Calculated properties

We ran r²SCAN+rVV10 on an orthorhombic ScAlN2 (110) [wurtzite (10-10)]/tetragonal CuInSe2 (110) junction and found that its interface separation energy is 1.29 J m-2, its smallest cross-interface atomic separation is 1.86 angstrom and its interface dipole potential is -1.41 eV.
When a vertical MoSeS/WSe2 heterostructure of monolayers is calculated with HSE06 with r²SCAN's spin-orbit shift, the calculated bandgap of WSe2 is 1.72 eV and the calculated bandgap of MoSeS is 1.94 eV.
When a trigonal PtSe2 (0001)/cubic PbSe (100) junction is calculated with r²SCAN+rVV10 (remark: this method failed a lab check: work of separation), the interface separation energy is 0.416 J m-2.
When the Ta (100)–ML ZrS2 interface is calculated with r²SCAN+rVV10 (remark: the sheet didn't stay whole), the work of adhesion W_adh for rigid separation is 3.18 J m-2, the vertical distance between the monolayer and the surface is 1.75 angstrom, the WF of the contact is 3.97 eV and the change in E_vac after adding the 2D layer is 1.25 eV.
When a cubic TaN (100)/hexagonal WN (10-10) junction is calculated with r²SCAN+rVV10, the interface separation energy is 3.00 J m-2, the smallest cross-interface atomic separation is 2.05 angstrom and the contact potential difference Φ(TaN) − Φ(WN) is -2.24 eV.
We ran r²SCAN+rVV10 on P42/mcm AgTaF6(102) on P3221 SiO2(01-11) and found that its interface separation energy is 0.590 J m-2, its smallest cross-interface atomic separation is 1.59 angstrom and its interface dipole potential is 0.197 eV.
We ran r²SCAN+rVV10 with HSE06 band edges on Fm-3m Al(110) on Pbam PbZrO3(001) (remark: this method failed a lab check: a barrier's change between two metals on one substrate) and found that its Schottky barrier to the conduction band is 0.166 eV and its Schottky barrier to the valence band is 3.37 eV.
We ran r²SCAN+rVV10 on a cubic La2O3 (110)/tetragonal Si3Ge (112) [diamond structure (110)] junction and found that its interface separation energy is 1.91 J m-2, its smallest cross-interface atomic separation is 1.70 angstrom and its interface dipole potential is -3.73 eV.
We ran r²SCAN+rVV10 on a tetragonal In (101)/hexagonal BaAg5 (0001) junction and found that its interface separation energy is 1.59 J m-2, its smallest cross-interface atomic separation is 2.91 angstrom and its contact potential difference Φ(In) − Φ(BaAg5) is -0.227 eV.
We ran r²SCAN+rVV10 with HSE06 band edges on HfSe3 on PtS2 (remark: this method failed a lab check: barrier for holes) and found that its valence band offset E_v(PtS2) − E_v(HfSe3) is -1.14 eV.
When the W/ZnSe (110) metal-semiconductor junction is calculated with r2SCAN, the interfacial energy is 2.21 J m-2.
When R-3c AlF3(11-20) on Fm-3m CaO(100), fit 2 is calculated with r²SCAN+rVV10, the interface separation energy is 0.270 J m-2, the smallest cross-interface atomic separation is 2.50 angstrom and the interface dipole potential is 0.0474 eV.
When tetragonal Sn (110)/monoclinic As2Se3 (010) is calculated with r²SCAN+rVV10 with HSE06 band edges (remark: this method failed a lab check: a barrier's change between two metals on one substrate), the Schottky barrier to the conduction band is 0.911 eV and the Schottky barrier to the valence band is 1.05 eV.
We ran a dielectric-dependent hybrid + SOC on the K0.5Na0.5NbO3/BaSn0.5Ti0.5O3 heterojunction, pseudomorphic on SrSnO3(001) and found that its valence band offset E_v(K0.5Na0.5NbO3) − E_v(BaSn0.5Ti0.5O3) is 0.363 eV, its calculated bandgap of K0.5Na0.5NbO3 is 2.87 eV and its calculated bandgap of BaSn0.5Ti0.5O3 is 4.84 eV.
We ran r²SCAN+rVV10 on a cubic PbSe (100)/orthorhombic GeS (100) junction, lattice match 2 and found that its interface separation energy is 0.445 J m-2, its smallest cross-interface atomic separation is 3.18 angstrom and its interface dipole potential is -0.223 eV.
When a cubic CsCl (110)/cubic Cs2SnCl6 (110) junction is calculated with r²SCAN+rVV10, the interface separation energy is 0.140 J m-2, the smallest cross-interface atomic separation is 3.52 angstrom and the interface dipole potential is -0.177 eV.